When P substituting for C (site 4 of 6) in Sn3Si5C6Ge2 (P1) (1 in 12) is calculated with optB86b-vdW (remark: doubtful: the cells may differ in a second way, such as a distortion that only some of them made, so their differences needn't come from the stated change), the electronic density of states near the Fermi level (within about 0.4 eV) is 0.185 states/eV per atom.
We ran HSE on the (100) face of Ag3SiTe4 (I-42m, #121) (t_film = 9.2 Å) (remark: doubtful: it includes the strain energy of another functional's geometry) and found that its E_surf is 0.3 J m⁻².
We ran HISS on the (100) face of CdZn2S3 (Imm2, #44) (t_film = 7.7 Å) and found that its calculated bandgap is 3.7 eV.
We ran r²SCAN on Li substituting for Cu in SrCuGe (P4/nmm) (1 in 8) and found that its substitution energy is -0.4 eV.
When TaAu4 (I4/mmm, #139) is calculated with PET-MAD-S 1.6 (machine-learned potential), the lowest zone-centre optic mode frequency (negative when imaginary) is 41.31 cm^-1.
We ran GGA-PBEsol on Co substituting for Li (6-fold site) in Li4NCl (C2/m) (under -1.5% of biaxial strain in the (10-10) plane (on the ordered crystal's own axes), 1 in 16) and found that its a is 6.226 Å, its unit cell dimension b is 3.558 Å, its c lattice constant is 6.769 Å, its ⟨d⟩ from the doped site to its 6 NNs is 2.113 Å and its volumetric strain based on volume per atom is -1.196 %.
When the (11-20) surface of KBiSeTe (R3m) (8.7 Å film) is calculated with HISS+SOC, the calculated bandgap is 1.7 eV.
When Bi on the vanadium site (Bi_V) in VS2 (vanadium disulfide) (P6_3mc, #186) (1-in-8 replacement) is calculated with rev-vdW-DF2, the substitution energy is 4.8 eV.
When neutral antisite Au on the Ni sublattice (AuNi) in Ni4AuGa3 (P4/mmm, #123) (32 atoms/cell) is calculated with GGA-PBEsol, the electronic density of states near the Fermi level (within about 0.4 eV) is 0.484 states/eV per atom.
When a neutral Cr vacancy in V3Cr2Al2 (R-3m) (28-atom cell) is calculated with GGA-PBEsol, the average outward displacement of the defect's nearest neighbors is -0.057 Å and the maximum change in position of a host atom is 0.229 Å.
We ran HSE on Cs2Mg2Zn6As3P3 (C2, #5) and found that its hole effective mass (harmonic mean over directions) is 0.370 m_0.
When Be on a lattice site (BeCr) (12-fold site) in Cr (chromium metal) (Pm-3n, #223) (1-in-32 replacement) is calculated with HSE (remark: doubtful: it includes the strain energy of another functional's geometry), the substitution energy is 0.2 eV.
When MgZnIn (P-6m2, #187) is calculated with GGA-PBEsol, the elastic stiffness constant C13 is 35.50 GPa, the elastic stiffness constant C33 is 56.21 GPa, the elastic stiffness constant C44 is 6.20 GPa, the Poisson's ratio (Voigt–Reuss–Hill average) is 0.437, the aggregate compressional wave velocity V_P is 3.274 km/s and the polycrystalline shear wave velocity is 1.094 km/s.
When Cr on the Ge site (CrGe) in GeCu2O4 (C2/c, #15) (1-in-4 replacement) is calculated with HSE03 (remark: doubtful), the calculated largest gap near E_F is 2.381 eV.
We ran GGA-PBEsol on the (010) face of Pb4SnS3Se2 (Cm, #8) (t_film = 6.3 Å) and found that its E_vac − E_CBM is 4.0 eV.
When the (10-10) surface of Sr2Mg6Zn3 (P-62m) (14.7 Å film) is calculated with r²SCAN, the WF is 3.2 eV.
When the (010) face of Y2IrNi (Amm2, #38) (t_film = 5.8 Å) is calculated with r²SCAN, the WF is 3.7 eV.
When marcasite-type ruthenium dinitride is calculated with BLYP, the electronic density of states near the Fermi level (within about 0.4 eV) is 0.518 states/eV per atom.
We ran HSE on PdNi3 (R-3m) and found that its calculated bandgap is 0.0 eV.
We ran r2SCAN+D3(BJ) on the (100) face of Pd5Zn2Si (Pbam, #55) (t_film = 8.1 Å) and found that its electronic density of states near the Fermi level (within about 0.2 eV) is 0.367 states/eV per atom.
We ran r2SCAN+rVV10 on a neutral native Y interstitial (Y_i) in Y5Rh2Pt (Fmmm, #69) (32 atoms/cell) and found that its electronic density of states near the Fermi level (within about 0.4 eV) is 0.751 states/eV per atom.
We ran GGA-PBEsol on Co substituting for Au in Pd9Au2Ag (P4/mmm) (1 in 4) and found that its electronic density of states near the Fermi level (within about 0.4 eV) is 1.189 states/eV per atom, its spin polarization near the Fermi level is -17.87 % and its largest single-site spin moment (m_max) is 2.206 Bohr magnetons.
When Cd on the Cu site (CdCu) in CuF3 (copper(III) fluoride) (R-3c, #167) (1-in-8 replacement) is calculated with r²SCAN (remark: doubtful), the substitution energy is -0.9 eV.
When a neutral vacancy on the As sublattice (VAs) (9-fold site) in K3NaCu2As2 (Pm, #6) (32 atoms/cell) is calculated with SOGGA11 (remark: doubtful), the net magnetic moment of the simulation cell (spin only) is 0.233 Bohr magnetons and the largest single-site spin moment (m_max) is 0.007 Bohr magnetons.